## anatase titanium(IV) oxide [I41/amd], vacancy on the titanium sublattice (V_Ti), charge -3, spin 1/2, about C2v symmetry, nucleus: Ti with 6 O at 1.80 to 2.16 Å, 1.98 Å from the atom with the most spin, mean of 2 alike
r2SCAN on HSE06 geometries results
remark: this charge is never the stable one
quadrupole coupling constant eQV_zz/h for titanium-47: -15.6 MHz
∫(ρ↑ − ρ↓) dV over the atom's Voronoi cell: -0.030 electrons